Simulation summary

Li6Ba4TaNbN8 in C2 by MS0 (remark: doubtful: it includes the strain energy of another functional's geometry) -> mixing enthalpy with respect to C2/c Li3Ba2TaN4 and C2/c Li3Ba2NbN4 -0.085 meV per atom